DFT results

* UNa₂F₈ [I4/mmm], samarium incorporated on the sodium sublattice (Sm(Na)), optimal growth conditions for forming the defect: r2SCAN with HSE06 band edges (remark: further charges may be stable) formation energy with Fermi level at valence band top (charge +2) -4.19 eV, formation energy with Fermi level at valence band top (charge +1) -1.23 eV, formation energy with Fermi level at valence band top (charge 0) 2.18 eV
* AgCuS [Cmcm], vacancy on the copper sublattice, at the defect's most favorable μ limit: r2SCAN with HSE06 band edges formation energy with Fermi level at valence band top (charge 0) 0.41 eV, formation energy with Fermi level at valence band top (charge -1) 0.46 eV